First-principles data

near-interfacial V_O defect with one H atom added, a-SiO$_2$ on a-InGaZnO$_4$, distance from interface 2 into the amorphous InGaZnO$_4$: 0.7 Å / r2SCAN (remark: one site in one model; a lower structure may be missing; the passivant doesn't stay bonded at the defect; includes a wider rearrangement of the stack; its depth differs with its charge; not checked against measurements) / reaction energy of passivation with H$_2$ as the atomic reservoir, E$_F$ at midgap of amorphous InGaZnO$_4$ (negative if exothermic): -1.54 eV
undercoordinated C site (three Si neighbors, one dangling bond) to which H has been added near the boundary between SiO$_2$ and the polar planes of 4H-SiC (model 3), 0.9 Å from the SiO$_2$/4H-SiC(000-1) C-face interface (interface 2), on the 4H-SiC side / r2SCAN (remark: one site in one model; a lower structure may be missing; the same calculation in HSE06 missed its lab check) / passivation energy (negative if exothermic) relative to molecular H$_2$, for E$_F$ at the 4H-SiC mid-gap: -1.99 eV
an O vacancy with added 2 H near the interface of amorphous Al2O3 on amorphous InGaZnO4, 0.2 Å into the amorphous InGaZnO4 from interface 1 / HSE06 (remark: one site in one model; a lower structure may be missing; the passivant doesn't stay bonded at the defect; an unsure charge correction; its depth differs with its charge; not checked against measurements) / reaction energy of passivation with H$_2$ as the atomic reservoir, E$_F$ at midgap of amorphous InGaZnO$_4$ (negative if exothermic): -3.06 eV